Computed values

Mn-Fe-Al-Pb compound Mn4Fe2AlPb [I4/mmm] by r2SCAN → magnetic moment per atom 2.44 μ_B/atom
PbMg4Te2SSe2 [Cm] by PBEsol → harmonic average of the effective mass of holes over crystal directions 0.397 m0, Hill shear modulus 32.15 GPa, aggregate Young's modulus Y (VRH) 80.70 GPa, highest Gamma-point phonon wavenumber of the calculated cell 252.8 cm^-1, formation energy referenced to the C2/m phases of PbMg4S3Se2 and PbMg4Te3Se2 22.56 meV/atom, VRH Poisson's ratio 0.255
K2CdSiSe4 [I-4] by PET-OMat-S+D3(BJ) (machine-learned potential) → V/N 29.1 Å3/atom
InScB2Sb4 [I-42m] by MACE-MPA-0 (machine-learned potential) (remark: doubtful: it relaxed to a cell whose proportions differ from the given one's by over 8%) → V/N 25.0 Å3/atom
Pb4CdSTe4 [R-3m] by TM → calculated smallest valence-to-conduction band gap at the same k-point 0.724 eV
zinc molybdenum oxide (ZnMoO4) [I4_1/a] by GLLB-SC → calculated energy band gap 3.36 eV; vs observed: ZnMoO4 (wolframite, P2/c): band gap = 3.22 eV
Y-Au-Cu compound Y2AuCu [P4/mmm] by HSE06 (remark: without LO-TO splitting) → top zone-centre optical mode 157 cm^-1
NbTe2IBr [P-1] by rVV10 → E_f -0.63 eV per atom
L12 CrNi3 [Pm-3m], under uniaxial strain of -1% in the [001] direction by AM05 → magnetic moment per atom 0.53 μ_B/atom
niobium silver carbide (Nb2AgC) [P6_3/mmc] by r2SCAN → lowest zone-centre optic mode frequency (negative when imaginary) 36.53 cm^-1
ordered Zn0.75Cd0.25Se [Amm2] by HISS+SOC → lowest zone-centre optic mode frequency (negative when imaginary) 22.50 cm^-1
hafnium tantalum titanium nitride (Hf2TaTi3N6) [R32] by PBEsol → E_f -1.71 eV per atom
InAl2NAs2 [Imm2], -2.25% biaxial strain in the (100) plane, other dimensions held by HSE06 → calculated smallest valence-to-conduction band gap at the same k-point 1.121 eV, elastic strain energy 14.71 meV/atom, ⟨σ∥⟩ (tension positive) -5.571 GPa
Ti2WMoS2Se6 [Pmm2] by HISS+SOC → electronic DOS in a window of about ±0.4 eV centered on the Fermi energy 0.230 states/eV per atom
francium thallium bromide (FrTlBr2) [R-3m] by HSE06 → V/N 45.0 Å3/atom
ordered Y3Zn2Al0.5Ga0.5 [C2/m] by r2SCAN (remark: without LO-TO splitting) → top zone-centre optical mode 250 cm^-1
TiMo2TaSi4 [Pmm2] by LAK → electronic DOS in a window of about ±0.2 eV centered on the Fermi energy 0.425 states/eV per atom
potassium actinium lanthanum sulfide (K2AcLaS4) [P2/m] by r2SCAN → V/N 30.2 Å3/atom
ordered Ga0.6Al0.4P0.4Sb0.6 [R3m] by PBEsol → electronic DOS in a window of about ±0.2 eV centered on the Fermi energy 0.030 states/eV per atom, Hill shear modulus 34.30 GPa, aggregate Young's modulus Y (VRH) 86.80 GPa, C11 110.8 GPa, C12 39.26 GPa, C13 32.06 GPa
Y4Te3SeS3 [C2] by HSE06 → calculated smallest valence-to-conduction band gap at the same k-point 2.247 eV
HfV2N [P4/nmm], on the lattice of HfTa2N by MS1 (remark: doubtful: the cell isn't fully relaxed) → electronic DOS in a window of about ±0.2 eV centered on the Fermi energy 0.600 states/eV per atom, spin polarization near EF 7.04 %, largest atomic spin magnetic moment 2.018 μB
Mg2HfZr7Zn2 [I4mm] by vdW-DF2 → E_f -0.08 eV per atom
CaS2O6 [R3] by DD-r2SCANH+SOC → calculated smallest valence-to-conduction band gap at the same k-point 10.18 eV
Cr-Sn compound CrSn2 [I4/mmm] by PBEsol (remark: without LO-TO splitting) → top zone-centre optical mode 220 cm^-1